First-principles data

When the (110) surface plane of Co-Ag-Al compound CoAgAl2 (Fm-3m) (thickness t = 4.2 Å) is calculated with WC (remark: doubtful: it includes the strain energy of another functional's geometry), the E_surf is 1.4 J m⁻².

We ran HSE06 on the (100) surface plane of AuAg2SiSe4 (I-42m) (thickness t = 14.4 Å) (remark: doubtful: it includes the strain energy of another functional's geometry) and found that its E_surf is 0.2 J m⁻².